Simulation summary

Compound	Symmetry	System	Method	Result
Zr6AlSiC4	P-6m2	on the lattice of Ti6AlSiC4	GGA-PBEsol	near-Fermi-level density of states (DOS, window half-width ≈ 0.4 eV) 0.331 states/eV per atom
ordered Si0.25Ge0.75O2	Cmmm, No. 65	-	GGA-PBE	volumetric mass density 5.621 g cm⁻³; avg. NN distance rNN 1.842 Å
Sn2PbC3	P3m1, No. 156	under uniaxial strain of -3% in the [0001] direction, other dimensions fixed	GW (G0W0@PBE)	calculated band gap Eg 0.42 eV
Ag3Co3Fe2	P4mm, No. 99	same cell size and shape as Fe2Co3Cu3	LDA	near-Fermi-level density of states (DOS, window half-width ≈ 0.2 eV) 0.763 states/eV per atom; spin polarisation near the Fermi level -41.23 %; maximum local spin moment 2.525 Bohr magnetons
ordered Hf0.5Ti0.5Se2	P21/m, No. 11	-	r²SCAN	mean radius of the first coordination shell around the selenium site 2.684 Å
La2Be3P4	P-6m2, No. 187	-0.75% biaxial strain parallel to (0001)	PBE+D3	energy difference ΔE with respect to the unstrained lattice 1.497 meV per atom; direction-averaged in-plane stress σip (positive for tension) -1.428 GPa
PtRh2	R32, No. 155	-	GGA-PBEsol	avg. NN distance rNN 2.707 Å; a-axis lattice constant 4.694 Å; cell parameter along the c axis 13.38 Å; avg. NN distance at the Rh site (12 neighbors) 2.717 Å
hafnium(IV) sulfide	-	ultrathin sheet	GGA-PBEsol	CBM effective mass 0.42 m0